DFT results

r2SCAN meta-GGA predicts that Co at the Σ13 (31-40)[0001] symmetric tilt grain boundary in hcp Ru (one solute atom per 0.83 nm²) (remark: this method missed its lab check) has a segregation energy at the most stable site, relative to a substitutional site in bulk Ru (negative = favorable segregation) of -0.63 eV.

DFT (PBEsol) predicts that Zr at the coincidence interface between Ru(0001) and β-Si$_3$N$_4$(0001) (one solute atom per 1.58 nm², matched at 25:3 surface cells, rotated by 30°, Si3N4 strained by 2.6% and 2.6%) (remark: not checked against measurements; an idealized interface, with no sites tried inside the Si3N4) has a segregation energy at the most stable site, relative to a substitutional site in bulk Ru (negative = favorable segregation) of -2.40 eV.

r2SCAN meta-GGA predicts that copper at the coincidence-lattice interface between Ru(0001) and the O-terminated (0001) face of α-quartz SiO$_2$ (substituting on the most compressed Ru site, one solute atom per 0.82 nm², matched at 13:4 surface cells, rotated by 13.9°, SiO2 strained by -0.9% and -0.9%) (remark: not checked against measurements; an idealized interface, with no sites tried inside the SiO2) has a segregation energy from substitutional solution in bulk ruthenium (negative when the solute is bound) of -0.35 eV.

r2SCAN meta-GGA gives Zn at the coincidence interface of Ru(0001) with N-terminated TiN(111) (substituting on the most open Ru site, one solute atom per 1.01 nm², matched at 16:13 surface cells, rotated by 13.9°, TiN strained by 0.3% and 0.3%) (remark: not checked against measurements; an idealized interface, with no sites tried inside the TiN) a segregation energy from substitutional solution in bulk ruthenium (negative when the solute is bound) of -0.34 eV.

RPBE predicts that manganese segregated at the Ru(0001)∥Si-terminated 3C-SiC(111) coincidence interface (one solute atom per 0.76 nm², matched at 4:3 surface cells, rotated by 30°, SiC strained by 1.4% and 1.4%) (remark: not checked against measurements; an idealized interface, with no sites tried inside the SiC) has a segregation energy at the most stable site, relative to a substitutional site in bulk Ru (negative = favorable segregation) of -0.32 eV.

r2SCAN meta-GGA gives Zn solute at the Ru(0001)∥bcc-Ta(110) CSL interface (substituting on the most open Ru site, one solute atom per 0.76 nm², matched at 6:5 surface cells, rotated by 19.5°, Ta strained by 0.2% and -1.8%) (remark: not checked against measurements; an idealized interface, with no sites tried inside the Ta) a segregation energy from substitutional solution in bulk ruthenium (negative when the solute is bound) of -0.41 eV.

r2SCAN meta-GGA predicts that Mo at the coincidence-lattice interface of Ru(0001) on Ti(0001) (substituting on the most open Ru site, one solute atom per 1.01 nm², matched at 16:13 surface cells, rotated by 13.9°, Ti strained by 2.2% and 2.2%) (remark: not checked against measurements; an idealized interface, with no sites tried inside the Ti) has a segregation energy from substitutional solution in bulk ruthenium (negative when the solute is bound) of 0.42 eV.